Computed values

DFT-r2SCAN predicts that tantalum monocarbide (#194) (without spin polarization) has a K_0 of 333 GPa. Measurements on TaC (rock salt, Fm-3m) find a bulk modulus of 283 GPa (single crystal, from measured single-crystal elastic constants). r²SCAN+rVV10 gives tribarium diantimonide (#122) a K_0 of 26 GPa. DFT-r2SCAN predicts that La3RuSn (#62) has a K_0 of 53 GPa. DFT-r2SCAN predicts that Nb2VO3 (#123) has a K_0 of 243 GPa. DFT-r2SCAN predicts that CuBeTiPN4 (#82) has a K_0 of 206 GPa. DFT-r2SCAN gives HfV2C (I4/mmm) a K_0 of 180 GPa. DFT-r2SCAN gives TiCr4B10 (#187) a K_0 of 260 GPa. r²SCAN+rVV10 predicts that NiNb6S8 (P-3) has a K_0 of 101 GPa. DFT-r2SCAN predicts that BaFe2S4 (#97) has a K_0 of 35 GPa. DFT-r2SCAN predicts that bismuth oxyselenide (#139) has a K_0 of 87 GPa. r²SCAN+U+rVV10 predicts that Zn2FeTa2O8 (C2/c) has a K_0 of 153 GPa. DFT-r2SCAN predicts that Pd20Te7 (#148) has a K_0 of 124 GPa.